Crystal & Symmetry & System & Theory & Remark & Result & experiment \\
\hline
Sc5InN6 & C2/m & +1% biaxial strain in the (001) plane & DFT-PBE & - & V/N 11.9 Å^3/atom & - \\
trigonal AlBP$_2$ & P3m1 & in the unit cell of GaBP$_2$ & DFT-PBEsol & - & lowest Γ-point phonon frequency excluding acoustic modes (imaginary reported as negative) 112.0 cm⁻¹ & - \\
cubic ordered GaP$_{0.5}$Sb$_{0.5}$ & F$\bar{4}$3m & - & DFT (LDA) & doubtful: it includes the strain energy of another functional's geometry & configurational energy (R3m ordering taken as zero) 0.296 meV per atom & - \\
trigonal CdHgZnS$_3$ & P3m1 & -1.2% equibiaxial strain in (0001) & Stillinger-Weber (force field) & - & lowest Γ-point phonon frequency excluding acoustic modes (imaginary reported as negative) 55.24 cm⁻¹ & - \\
rhombohedral PbSnPCl & R3m & - & DFT-PBEsol & - & C33 55.13 GPa; C44 29.51 GPa & - \\
gray Se & - & - & PET-MAD-S 1.6 (machine-learned potential) & - & C44 7.17 GPa; Hill-averaged Poisson ratio 0.250 & C44 = 14.9 GPa (hexagonal, single crystal, 300 K), Poisson's ratio = 0.27 (from measured elastic constants, ultrasonic) \\
HfZrSi2O8 & I-4m2 & - & DFT-PBEsol & - & V/N 10.8 Å^3/atom & - \\
Pb3HfTi2O9 & Cmmm & - & DFT-r2SCAN & doubtful & electron effective mass 0.79 m_e & - \\
rhombohedral MgMn$_4$S$_6$ & R$\bar{3}$ & -2.4% equibiaxial strain in (0001) & PET-OMat-S (machine-learned potential) & - & strain energy per atom 4.622 meV per atom; half-trace of the in-plane stress tensor (compression negative) -1.295 GPa & - \\
MnPtAgSn & F-43m & on the lattice of MnPtAgGe & DFT-PBEsol & - & nearest-neighbor distance averaged over all atoms 2.710 angstrom; mean bond length between the Sn site and its 8 nearest neighbours 2.710 angstrom & - \\
CsCl-type RuAl & - & - & DFT-PBE & without LO-TO splitting & maximum zone-center phonon frequency (no LO-TO splitting) 310 cm⁻¹ & - \\
trigonal Li$_2$MnV$_3$O$_8$ & P31c & - & PBE+U & - & ΔH$_f$ -2.44 eV atom⁻¹ & - \\